Simulation summary

ordered Ba0.75Sr0.25 in C2/m, monoclinic, (100) facet, 9.2 Å thick layer by DFT (r2SCAN) => near-Fermi-level density of states (DOS, window half-width ≈ 0.2 eV) 1.404 states/eV per atom
Zn6HfSc5 in Cmmm, orthorhombic, (010) facet, 20.9 Å thick layer by mBEEF => near-Fermi-level density of states (DOS, window half-width ≈ 0.2 eV) 0.979 states/eV per atom
Zr2N in P-3m1 by DFT (LDA) => near-Fermi-level density of states (DOS, window half-width ≈ 0.2 eV) 1.030 states/eV per atom, average band velocity magnitude at E_F 2.531 10⁵ m/s
GaIn2Te2Se in Imm2, orthorhombic, (100) facet, 6.3 Å thick layer by hybrid DFT (HSE06) => near-Fermi-level density of states (DOS, window half-width ≈ 0.2 eV) 0.243 states/eV per atom